Simulation summary

At the r2SCAN+U level, NiTi2O5 (C2/c) (at 600 K) shows a cubic anharmonic force as a percentage of the harmonic force at classical thermal displacements of 21, a percent of heat-carrying phonon scattering due to four-phonon processes of 9 and a percentage of κ_lat carried by phonon coherences of 22.